Computed values

According to DFT-r2SCAN, Nb4V2CuAu3 (space group Amm2) has a density of 11.51 g/cc, a mean nearest-neighbor separation of 2.740 angstrom, an a-axis length of 4.641 angstrom, a lattice constant b of 4.643 angstrom, a lattice parameter c of 15.11 angstrom and an avg. distance from Au to its 14 NNs of 2.968 angstrom.
According to DFT-r2SCAN, LuCuIn3 (space group I4mm) has a density of 8.719 g/cc, a mean nearest-neighbor separation of 2.681 angstrom, an a-axis length of 4.302 angstrom, a lattice parameter c of 12.00 angstrom and an average Lu-site bond length (16 nearest neighbors) of 3.490 angstrom.
According to DFT-r2SCAN, TaZr2Si3C6 (space group #156) has a density of 5.564 g/cc, a mean nearest-neighbor separation of 1.974 angstrom, an a-axis length of 3.275 angstrom, a lattice parameter c of 16.70 angstrom and an average Zr-site bond length (4 nearest neighbors) of 2.151 angstrom.
At the DFT-r2SCAN level, Mo2CuRh (space group #139) shows a density of 10.58 g/cc, a mean nearest-neighbor separation of 2.621 angstrom, an a-axis length of 3.707 angstrom, a lattice parameter c of 8.188 angstrom and an average Cu-site bond length (12 nearest neighbors) of 2.715 angstrom.
At the DFT-r2SCAN level, PdSn (space group #198) shows a density of 9.987 g/cc, a mean nearest-neighbor separation of 2.808 angstrom, an a-axis length of 5.310 angstrom and an average Sn-site bond length (7 nearest neighbors) of 2.842 angstrom.
At the DFT-r2SCAN level, HfSi (space group #63) shows a density of 10.17 g/cc, a mean nearest-neighbor separation of 2.558 angstrom, an a-axis length of 3.697 angstrom, a lattice constant b of 9.797 angstrom, a lattice parameter c of 3.726 angstrom and an average Hf-site bond length (7 nearest neighbors) of 2.753 angstrom. Experimentally, HfSi (FeB type, Pnma) has a density of 10.27 g/cm³.
According to DFT-HSE06, LiScS2 (space group #141) has a density of 2.723 g/cc, a mean nearest-neighbor separation of 2.562 angstrom, an a-axis length of 5.153 angstrom, a lattice parameter c of 10.66 angstrom and an average Sc-site bond length (6 nearest neighbors) of 2.571 angstrom.
According to DFT-r2SCAN, InN (space group F-43m) (-1.2% biaxial strain in the (001) plane) has a density of 6.886 g/cc, a mean nearest-neighbor separation of 2.161 angstrom, a shortest N nearest-neighbour distance of 2.161 angstrom, a distance from N to its farthest first-shell neighbor of 2.161 angstrom and an out-of-plane strain normal to (001) of 1.586 %. In experiments on unstrained InN (cubic, F-43m), the density is 6.97 g/cm³ (X-ray).
At the DFT-r2SCAN level, MgLu2Al7 (space group #115) shows a density of 4.730 g/cc, a mean nearest-neighbor separation of 2.668 angstrom, an a-axis length of 4.125 angstrom, a lattice parameter c of 11.62 angstrom and an average Lu-site bond length (16 nearest neighbors) of 3.365 angstrom.
At the DFT-r2SCAN level, Mo2AlNi (space group #65) shows a density of 8.207 g/cc, a mean nearest-neighbor separation of 2.548 angstrom, an a-axis length of 5.096 angstrom, a lattice constant b of 8.316 angstrom, a lattice parameter c of 2.650 angstrom and an average Al-site bond length (12 nearest neighbors) of 2.717 angstrom.
At the DFT-PBEsol level, InGaPoSe2 (space group #9) shows a density of 5.862 g/cc, a mean nearest-neighbor separation of 2.516 angstrom, an a-axis length of 10.74 angstrom, a lattice constant b of 10.71 angstrom, a lattice parameter c of 7.381 angstrom and a cell angle beta (conventional cell) of 132.6 degrees.
At the DFT-r2SCAN level, Al2S2Se (space group #44) shows a density of 2.856 g/cc, a mean nearest-neighbor separation of 2.303 angstrom, an a-axis length of 3.699 angstrom, a lattice constant b of 11.46 angstrom, a lattice parameter c of 5.405 angstrom and an average Al-site bond length (4 nearest neighbors) of 2.304 angstrom.
At the DFT-r2SCAN level, Sc2C3N6 (space group #12) shows a density of 2.885 g/cc, a mean nearest-neighbor separation of 1.398 angstrom, an a-axis length of 13.64 angstrom, a lattice constant b of 3.512 angstrom, a lattice parameter c of 5.072 angstrom and a cell angle beta (conventional cell) of 95.80 degrees.
At the DFT-r2SCAN level, CaZn2SO6 (space group #148) shows a density of 4.492 g/cc, a mean nearest-neighbor separation of 1.813 angstrom, an a-axis length of 4.980 angstrom, a lattice parameter c of 15.43 angstrom and an average S-site bond length (6 nearest neighbors) of 1.690 angstrom.
At the DFT-r2SCAN level, TiZr2N3 (space group P63/mmc) shows a density of 5.686 g/cc, a mean nearest-neighbor separation of 2.134 angstrom, an a-axis length of 3.696 angstrom, a lattice parameter c of 13.44 angstrom and an average Zr-site bond length (4 nearest neighbors) of 2.144 angstrom.
According to DFT-HSE06, HgSb2S4 (space group #12) has a density of 5.104 g/cc, a mean nearest-neighbor separation of 2.402 angstrom, an a-axis length of 14.85 angstrom, a lattice constant b of 3.961 angstrom, a lattice parameter c of 14.25 angstrom and a cell angle beta (conventional cell) of 117.3 degrees.
At the DFT-r2SCAN level, TiRuAs (space group P-62m) shows a density of 8.316 g/cc, a mean nearest-neighbor separation of 2.529 angstrom, an a-axis length of 6.407 angstrom, a lattice parameter c of 3.772 angstrom and an average Ru-site bond length (4 nearest neighbors) of 2.461 angstrom.
According to DFT-r2SCAN, CoPd3Si8 (space group #221) has a density of 5.596 g/cc, a mean nearest-neighbor separation of 2.368 angstrom, an a-axis length of 5.635 angstrom and an average Co-site bond length (8 nearest neighbors) of 2.331 angstrom.
According to r2SCAN+D3(BJ), CdO (space group Fm-3m) has a density of 8.281 g/cc, a mean nearest-neighbor separation of 2.344 angstrom, an a-axis length of 4.687 angstrom and an average Cd-site bond length (2 nearest neighbors) of 2.344 angstrom. Measurements on CdO (Fm-3m) find a density of 8.21 g/cm³ (halite type) and a = 4.7 Å.
At the DFT-r2SCAN level, RuCu (space group #51) shows a density of 10.73 g/cc, a mean nearest-neighbor separation of 2.456 angstrom, an a-axis length of 4.210 angstrom, a lattice constant b of 2.633 angstrom, a lattice parameter c of 4.597 angstrom and an average Ru-site bond length (12 nearest neighbors) of 2.628 angstrom.
According to DFT-r2SCAN, wurtzite ZnTe (space group #186) has a density of 5.606 g/cc, a mean nearest-neighbor separation of 2.647 angstrom, an a-axis length of 4.313 angstrom, a lattice parameter c of 7.095 angstrom and a shortest Zn–X distance (X any atom) of 2.647 angstrom. Measurements on it find a = 4.31, c = 7.09 Å (hexagonal high-temperature form, high-temperature form, above 430 C). Measurements on ZnTe (cubic, F-43m) find a density of 5.636 g/cm³ (single crystal, 298 K).
According to DFT-r2SCAN, Cu2InSb2 (space group #164) has a density of 7.273 g/cc, a mean nearest-neighbor separation of 2.662 angstrom, an a-axis length of 4.067 angstrom, a lattice parameter c of 7.739 angstrom and an average Cu-site bond length (7 nearest neighbors) of 2.658 angstrom.
At the DFT-r2SCAN level, NbWRhAl (space group P4mm) shows a density of 10.88 g/cc, a mean nearest-neighbor separation of 2.689 angstrom, an a-axis length of 3.192 angstrom, a lattice parameter c of 6.090 angstrom and an average W-site bond length (13 nearest neighbors) of 2.876 angstrom.
At the DFT-r2SCAN level, AlRuGa (space group #63) shows a density of 7.928 g/cc, a mean nearest-neighbor separation of 2.586 angstrom, an a-axis length of 4.451 angstrom, a lattice constant b of 8.329 angstrom, a lattice parameter c of 4.469 angstrom and an average Al-site bond length (14 nearest neighbors) of 2.802 angstrom.